optB86b-vdW gives orthorhombic perovskite LaMnO₃ (biaxially strained by +1.6% in the (001) plane) a near-Fermi-level density of states (DOS, window half-width ≈ 0.4 eV) of 0.212 states/eV per atom, a spin polarisation in the vicinity of the Fermi level of 18.09 % and a highest spin moment of any atom of 3.595 μB. In experiments on unstrained LaMnO3 (orthorhombic, Pnma), the ordered moment is 3.7 μB (for Mn, 4.2 K).
DFT (LDA) gives Cu₄SnSiO₈ (#10) (biaxially strained by +1.5% in the (001) plane) a near-Fermi-level density of states (DOS, window half-width ≈ 0.4 eV) of 0.563 states/eV per atom.
r²SCAN+D3(BJ) gives Sn5CdO6 (Pm) (on the lattice of Sn5ZnO6) a near-Fermi-level density of states (DOS, window half-width ≈ 0.4 eV) of 0.081 states/eV per atom.
DFT-PBE gives Fe₃Co₄Ni₂Si₃ (#164) (biaxially strained by -2% in the (0001) plane) a near-Fermi-level density of states (DOS, window half-width ≈ 0.4 eV) of 0.832 states/eV per atom, a spin polarisation in the vicinity of the Fermi level of -46.06 %, a highest spin moment of any atom of 2.736 μB, a strain energy E_s of 9.622 meV atom⁻¹ and a ⟨σ_∥⟩ (tension positive) of -7.627 GPa.
DFT (LDA) predicts that MnP-type NiSi (#62) has a near-Fermi-level density of states (DOS, window half-width ≈ 0.4 eV) of 0.257 states/eV per atom.
DFT (LDA) predicts that PtSTe (#8) (-1.5% [010] uniaxial strain) has a near-Fermi-level density of states (DOS, window half-width ≈ 0.4 eV) of 0.302 states/eV per atom.
DFT-PBEsol gives NbWMo₂Se₈ (#156) a near-Fermi-level density of states (DOS, window half-width ≈ 0.4 eV) of 0.219 states/eV per atom.
DFT-PBEsol gives Ru₅Rh (#25) a near-Fermi-level density of states (DOS, window half-width ≈ 0.4 eV) of 0.914 states/eV per atom.
DFT (LDA) gives TiNb₅N₆ (#65) a near-Fermi-level density of states (DOS, window half-width ≈ 0.4 eV) of 0.478 states/eV per atom.
DFT-PBEsol gives NaLiMn₄S₈ (#216) (biaxially strained by -1% in the (110) plane) (remark: doubtful) a near-Fermi-level density of states (DOS, window half-width ≈ 0.4 eV) of 0.486 states/eV per atom and a spin polarisation in the vicinity of the Fermi level of -85.25 %.
DFT-PBEsol predicts that Co3NiSi8 (Cmmm) (-2% uniaxial strain along [010]) has a near-Fermi-level density of states (DOS, window half-width ≈ 0.4 eV) of 0.257 states/eV per atom, a strain energy E_s of 2.421 meV atom⁻¹ and a uniaxial stress (tension positive) of -3.089 GPa.
DFT (LDA) predicts that Cu6TeSe5 (P3m1) (+1% biaxial strain in the (0001) plane) has a near-Fermi-level density of states (DOS, window half-width ≈ 0.4 eV) of 0.362 states/eV per atom.
revPBE gives Mg₃Cu₃S₅Se (#156) a near-Fermi-level density of states (DOS, window half-width ≈ 0.4 eV) of 0.541 states/eV per atom.
DFT-PBEsol gives AuCu₅Sn₆ (#12) a near-Fermi-level density of states (DOS, window half-width ≈ 0.4 eV) of 0.340 states/eV per atom.
DFT-PBEsol predicts that TaHf2Si3C6 (P3m1) (remark: doubtful: the average over energy may be far from the value at the Fermi level itself, and can even change the other way) has a near-Fermi-level density of states (DOS, window half-width ≈ 0.4 eV) of 0.177 states/eV per atom.
DFT-PBE predicts that MnPtGe (#194) (AFM, alternating (10-10) planes) has a near-Fermi-level density of states (DOS, window half-width ≈ 0.4 eV) of 0.564 states/eV per atom, a highest spin moment of any atom of 3.537 μB and an energy referenced to the solution from a ferromagnetic initial guess of 13.73 meV per Mn atom.